Computed values

| Compound | Symmetry | Case | Functional | Remark | Result |
|---|---|---|---|---|---|
| HfSi4C3Ge2 | No. 8 | - | GGA-PBEsol | - | electronic DOS in a window of about ±0.2 eV centered on the Fermi energy 0.287 states/eV per atom |
| Ti2TaSn | Ama2 | - | WC | - | electronic DOS in a window of about ±0.2 eV centered on the Fermi energy 1.511 states/eV per atom |
| Hf2CCd | No. 160 | - | GGA-PBEsol | - | electronic DOS in a window of about ±0.2 eV centered on the Fermi energy 0.562 states/eV per atom; avg. Fermi velocity vF 3.540 10⁵ m/s; Voigt–Reuss–Hill shear modulus 39.28 GPa; polycrystalline Young's modulus (Hill) 106.6 GPa; single-crystal elastic constant C11 240.2 GPa; single-crystal elastic constant C12 100.6 GPa |
| YTa2Ni2 | I4/mmm | - | LDA | - | electronic DOS in a window of about ±0.2 eV centered on the Fermi energy 1.373 states/eV per atom |
| TiNbWAl | P4mm | - | BEEF-vdW | - | electronic DOS in a window of about ±0.2 eV centered on the Fermi energy 0.583 states/eV per atom; avg. Fermi velocity vF 2.664 10⁵ m/s |
| Sr2Sc | No. 139 | - | OFR2 | doubtful | electronic DOS in a window of about ±0.2 eV centered on the Fermi energy 1.713 states/eV per atom |
| Pb2TiSe2S2 | No. 42 | at the lattice parameters of Cd2TiSe2S2 | HSE | - | electronic DOS in a window of about ±0.2 eV centered on the Fermi energy 0.047 states/eV per atom |
| TiCr2 | Fd-3m | - | WC | - | electronic DOS in a window of about ±0.2 eV centered on the Fermi energy 0.551 states/eV per atom |
| Zr3AlC | No. 221 | at the lattice parameters of Ti3AlC | optB88-vdW | - | electronic DOS in a window of about ±0.2 eV centered on the Fermi energy 0.337 states/eV per atom |
| LaIrP | No. 109 | - | GGA-PBEsol | - | electronic DOS in a window of about ±0.2 eV centered on the Fermi energy 0.610 states/eV per atom; directionally averaged bare plasma frequency 3.097 eV; basal-plane Drude plasma energy ħω_p 3.221 eV; bare c-axis plasma frequency ωp,c 2.831 eV; directionally averaged resistivity–mean free path product 19.39 10⁻¹⁶ Ω m²; (ρλ)_ab 17.87 10⁻¹⁶ Ω m² |
| FeB-type ZrGe | - | - | GGA-PBEsol | - | electronic DOS in a window of about ±0.2 eV centered on the Fermi energy 0.239 states/eV per atom |
| Co2Sn3 | P-3m1 | - | AM05+SOC | - | electronic DOS in a window of about ±0.2 eV centered on the Fermi energy 0.513 states/eV per atom |
| SrIrSi | P4/nmm | - | LDA | doubtful: it relaxed to a cell whose proportions differ from the given one's by over 8% | electronic DOS in a window of about ±0.2 eV centered on the Fermi energy 0.554 states/eV per atom |
| HfAlC2 | No. 123 | -2.4% [001] uniaxial strain | SCAN | - | electronic DOS in a window of about ±0.2 eV centered on the Fermi energy 0.561 states/eV per atom; avg. Fermi velocity vF 4.769 10⁵ m/s; E_strain 6.443 meV/atom; σ (uniaxial, tension positive) -7.814 GPa |
| In3Al2N4As | No. 160 | - | HSE | doubtful | electronic DOS in a window of about ±0.2 eV centered on the Fermi energy 0.050 states/eV per atom |
| Ba4SbAs | P4/mmm | - | HSE | - | electronic DOS in a window of about ±0.2 eV centered on the Fermi energy 0.466 states/eV per atom; Voigt–Reuss–Hill shear modulus 11.91 GPa; polycrystalline Young's modulus (Hill) 31.08 GPa; single-crystal elastic constant C11 41.65 GPa; single-crystal elastic constant C12 24.14 GPa; single-crystal elastic constant C13 13.89 GPa |
| TiZrSn2P2 | No. 99 | - | r²SCAN | - | electronic DOS in a window of about ±0.2 eV centered on the Fermi energy 0.479 states/eV per atom |
| LaIrCuZn | No. 160 | - | PBEsol+U | - | electronic DOS in a window of about ±0.2 eV centered on the Fermi energy 0.518 states/eV per atom; avg. Fermi velocity vF 4.186 10⁵ m/s |
| CdNbPt2 | No. 123 | - | HSE | - | electronic DOS in a window of about ±0.2 eV centered on the Fermi energy 0.291 states/eV per atom; Voigt–Reuss–Hill shear modulus 84.95 GPa; polycrystalline Young's modulus (Hill) 221.1 GPa; single-crystal elastic constant C11 336.8 GPa; single-crystal elastic constant C12 90.18 GPa; single-crystal elastic constant C13 133.0 GPa |
| CaRhSn | No. 129 | - | r²SCAN | - | electronic DOS in a window of about ±0.2 eV centered on the Fermi energy 0.628 states/eV per atom |
| MnNi2Al | No. 225 | - | AM05 | - | electronic DOS in a window of about ±0.2 eV centered on the Fermi energy 0.682 states/eV per atom; avg. Fermi velocity vF 4.214 10⁵ m/s; spin polarization near the Fermi level -32.20 %; maximum local spin moment 3.237 Bohr magnetons |
| PdAu2Sn4 | No. 166 | - | HISS+SOC | - | electronic DOS in a window of about ±0.2 eV centered on the Fermi energy 0.341 states/eV per atom |
| TaNbSi3C5 | No. 156 | external pressure of 3 GPa | LDA | doubtful: the average over energy may be far from the value at the Fermi level itself, and can even change the other way | electronic DOS in a window of about ±0.2 eV centered on the Fermi energy 0.355 states/eV per atom |
| YCuIn5 | No. 123 | - | GGA-PBEsol | - | electronic DOS in a window of about ±0.2 eV centered on the Fermi energy 0.422 states/eV per atom; Voigt–Reuss–Hill shear modulus 21.44 GPa; polycrystalline Young's modulus (Hill) 57.99 GPa; single-crystal elastic constant C11 98.84 GPa; single-crystal elastic constant C12 34.95 GPa; single-crystal elastic constant C13 58.69 GPa |
| Sr2PtAl | No. 160 | - | AM05 | - | electronic DOS in a window of about ±0.2 eV centered on the Fermi energy 0.831 states/eV per atom; avg. Fermi velocity vF 4.090 10⁵ m/s |
| Mg3Au3Ge | No. 166 | - | mBEEF | - | electronic DOS in a window of about ±0.2 eV centered on the Fermi energy 0.319 states/eV per atom |
| CaGeN | No. 129 | +2% [001] uniaxial strain | LDA | - | electronic DOS in a window of about ±0.2 eV centered on the Fermi energy 0.179 states/eV per atom |
| Y2PdTe | No. 160 | - | rev-vdW-DF2 | - | electronic DOS in a window of about ±0.2 eV centered on the Fermi energy 0.394 states/eV per atom; avg. Fermi velocity vF 3.178 10⁵ m/s |
| Fe2Zn3 | No. 164 | - | LDA (VWN) | - | electronic DOS in a window of about ±0.2 eV centered on the Fermi energy 0.794 states/eV per atom; spin polarization near the Fermi level -42.04 %; maximum local spin moment 2.036 Bohr magnetons |
| CaScS2 | P4/mmm | on the lattice of CaYS2 | r²SCAN | - | electronic DOS in a window of about ±0.2 eV centered on the Fermi energy 0.416 states/eV per atom; avg. Fermi velocity vF 5.436 10⁵ m/s; directionally averaged bare plasma frequency 4.068 eV; basal-plane Drude plasma energy ħω_p 4.138 eV; bare c-axis plasma frequency ωp,c 3.925 eV; directionally averaged resistivity–mean free path product 17.31 10⁻¹⁶ Ω m² |
| ScHfN2 | No. 166 | - | r²SCAN | - | electronic DOS in a window of about ±0.2 eV centered on the Fermi energy 0.222 states/eV per atom; avg. Fermi velocity vF 8.804 10⁵ m/s; directionally averaged bare plasma frequency 6.772 eV; basal-plane Drude plasma energy ħω_p 6.752 eV; bare c-axis plasma frequency ωp,c 6.812 eV; directionally averaged resistivity–mean free path product 10.44 10⁻¹⁶ Ω m² |
| V3C4 | No. 71 | - | MS-PBEl | - | electronic DOS in a window of about ±0.2 eV centered on the Fermi energy 0.551 states/eV per atom |